r²SCAN shifted to the HSE06 gap predicts that olivine-type MgAl2S4 has a refractive index at 589 nm (along a) of 2.28, a refractive index at 589 nm (along b) of 2.31 and a refractive index at 589 nm (along c) of 2.36.
r²SCAN+rVV10 shifted to the HSE06 gap predicts that C4H10I3NZr [P-1] has a refractive index at 589 nm (at 43° from b) of 2.01, a refractive index at 589 nm (at 10° from a) of 2.11 and a refractive index at 589 nm (at 45° from c) of 2.15.
r²SCAN shifted to the HSE06 gap predicts that H5 K3 Zn1 [I4/mcm] has a refractive index at 589 nm (across c) of 1.71 and a refractive index at 589 nm (along c) of 1.72.
r²SCAN+rVV10 shifted to the HSE06 gap predicts that Ba2 Br6 Cu1 [P21/c] has a refractive index at 589 nm (along b) of 1.99, a refractive index at 589 nm (at 17° from a) of 2.11 and a refractive index at 589 nm (at 17° from c) of 2.27.
r²SCAN+rVV10 shifted to the HSE06 gap predicts that Ag1 Br6 Cs1 Y1 [C2] has a refractive index at 589 nm (at 38° from a) of 1.73, a refractive index at 589 nm (at 43° from c) of 2.35 and a refractive index at 589 nm (along b) of 2.90.
r²SCAN+rVV10 shifted to the HSE06 gap gives Ba1 Be1 Br4 [Pnna] a refractive index at 589 nm (along a) of 1.87, a refractive index at 589 nm (along b) of 1.85 and a refractive index at 589 nm (along c) of 1.84.
r²SCAN+rVV10 shifted to the HSE06 gap predicts that Br1 Cl1 Np1 Se2 [P-1] has a refractive index at 589 nm (at 30° from b) of 1.92, a refractive index at 589 nm (at 15° from c) of 2.33 and a refractive index at 589 nm (at 26° from a) of 2.59.
r²SCAN+rVV10 shifted to the HSE06 gap predicts that Bi1 O1 Se2 Y1 [P4/nmm] has a refractive index at 589 nm (across c) of 4.81 and a refractive index at 589 nm (along c) of 3.42.